{"formula": "β-silicon nitride", "case": "nearest-neighbor Hᵢ–Al_Si pair, total spin moment of 1 μB in the -1 charge state and 0 μB in the -2 charge state", "xc": "DD-r2SCAN", "remark": "one charge is never the lowest (negative U); it has rearranged away from the named sites; the pair isn't bound at some charges", "transition level above valence band (-1/-2) [eV]": 3.85, "transition level below conduction band (-1/-2) [eV]": 3.10}
{"formula": "zinc telluride", "sg": "F4̄3m", "case": "substitutional Na on the Zn site at the Te-core 30° Shockley partial, b = 1/6⟨112⟩, ξ ∥ ⟨110⟩, slip plane (111), lowest-energy core configuration found, one defect every 17.3 Å along the line", "xc": "r2SCAN", "distance from Na to its nearest atom (in the bulk, charge -1) [Å]": 2.87, "Löwdin charge of Na (in the bulk, charge -1) [e]": 0.58}
{"formula": "As dangling bond (back-bonds to one As, one Ga and one In) near Al₂O₃ on In₀.₅Ga₀.₅As(001) with an As-terminated surface", "case": "1.4 Å into the In0.5Ga0.5As from interface 2, the lower As-terminated (001) face of In0.5Ga0.5As against Al2O3, total charge 0, reaction: among the atoms of As-H + HCl, a step that breaks As-H, As-H and Ga-As and forms As-As and H-H", "xc": "r2SCAN", "remark": "one path at one site in one model; a more direct path may be much lower; not checked against measurements", "forward barrier [eV]": 1.73, "reverse barrier [eV]": 0.74}
{"formula": "freestanding (100)-oriented HfO₂ thin film 6 cation layers thick, cut from the ferroelectric orthorhombic Pca2_1 phase", "case": "polar axis along c, 1×2 supercell, clean surfaces, 2 Nd substituting for Hf in the outermost cation layer, 1 O vacancy, both per 51 Å² supercell", "xc": "PBEsol on r2SCAN+rVV10 geometries", "remark": "not checked against measurements; the doped film is only metastable; includes a lasting rearrangement of the host", "solution energy (taking up hexagonal Nd2O3 and giving off monoclinic HfO2) [eV per Nd]": -0.234, "change on doping in the vacuum-level step (face near the dopants minus far face) [eV]": -0.97}
{"formula": "CO adsorbed on η2-CuAl(001) terminated by Al and Cu (axes b < c < a)", "xc": "rev-vdW-DF2", "shortest bond from adsorbate C to surface Al [Å]": 2.01, "C-O bond length within the adsorbate [Å]": 1.15}
{"formula": "alpha-alumina", "sg": "R3̄c", "case": "Co_Al, total magnetization (μB): 2 for q = 0, 3 for q = -1, metastable minimum for q = 0", "xc": "HISS", "remark": "a lower electronic state was found; from an extrapolated curve; such barriers missed their lab check, and real ones can be far lower", "classical capture barrier from the configuration-coordinate curves (hole capture at charge -1) [eV]": 0.45}
{"formula": "bare (100) surface of Si₀.₅Ge₀.₅, p(2×2) reconstructed with tilted dimers", "case": "etch step COF2(g) → COF (on 1 Ge and 1 Si) + F (on 1 Si) (COF2 breaking its C-F bond), 1.22 nm² surface cell", "xc": "r2SCAN+rVV10", "remark": "one random arrangement of the alloy; the saddle covers only a later part of the step", "change in the cell's outward dipole (at the transition state, from the surface before the step) [e Å]": -0.15, "Hirshfeld charge of the reacting Ge atom (at the transition state) [e]": 0.05, "Hirshfeld charge of the reacting Si atom (at the transition state) [e]": 0.14, "Hirshfeld charge of the reacting C atom (at the transition state) [e]": 0.18, "Hirshfeld charge of the reacting F atom (at the transition state) [e]": -0.15}
{"formula": "an O vacancy holding one H in amorphous In-Nb oxide (In:Nb = 5:1)", "case": "mean over sites, Fermi level at the conduction band minimum, against ½O2 and ½H2", "xc": "HSE06", "remark": "a learned potential made the glass; not checked against measurements; single trapped electrons weren't searched, and may be lower in hybrids", "formation energy (charge +1) [eV]": 3.04}
{"formula": "amorphous indium gallium oxide with an atomic In:Ga ratio of 1:2", "case": "O atom (bonded to 3 Ga at 1.85 to 1.93 Å), defect-free quenched configuration #5", "xc": "LAK on r2SCAN geometries", "remark": "such values missed their lab check; a learned potential made the glass", "quadrupole coupling C_Q of ¹⁷O [MHz]": 3.93}
{"formula": "In-Ga-Zn oxide (amorphous, 2:1:3 metal atomic ratio)", "case": "O atom (bonded to 2 In, 1 Ga and 1 Zn; 2.83 Å from the defect) at an O vacancy holding one H (charge +1; as H on metal; the missing O was bonded to 2 In and 1 Ga; nearest metals In at 2.1 Å, In at 2.3 Å, Ga at 2.7 Å, Zn at 3.0 Å and Ga at 3.2 Å)", "xc": "r2SCAN", "remark": "such values missed their lab check; a learned potential made the glass; includes a lasting rearrangement of the glass", "quadrupole coupling C_Q of ¹⁷O [MHz]": -3.38, "field-gradient asymmetry η": 0.11}
{"formula": "Si(SiH₃)₂(OH)-H cluster (silicon model) with its Si-H bond oxidized by H₂O₂ and HF in aqueous solution", "case": "3 additional explicit water molecules, 1 M preassociated etchant, stepwise oxidation", "xc": "LC-ωPBE-D3(BJ)/SMD//B3LYP-D4", "remark": "this method missed its lab check", "Gibbs energy of the reactant complex relative to the separated reactants (25 °C) [kJ/mol]": 14.9, "Gibbs energy of the intermediate relative to the separated reactants (adduct, 25 °C) [kJ/mol]": 65.7, "Gibbs energy of the second transition state relative to the separated reactants (H-O forms, Si-H breaks, O-O breaks and 3 H transfers, 25 °C) [kJ/mol]": 127.0, "Gibbs energy of the product complex relative to the separated reactants (25 °C) [kJ/mol]": -424.6}
{"formula": "ZnO (P63mc) with V on 6.25% of the Zn sites (2.6×10²¹ cm⁻³)", "case": "periodic array of neutral dopants, at the undoped r2SCAN lattice, no spin-orbit coupling", "xc": "r2SCAN", "remark": "not checked against measurements", "band velocity relative to the undoped band's (corrected for the array's band folding, at the Fermi surface)": 0.91, "spectral weight kept by the unfolded band (at the Fermi surface) [%]": 84, "share of the band on V (at the Fermi surface) [%]": 12, "share of the band on the replaced atom before doping (at the Fermi surface) [%]": 2.6}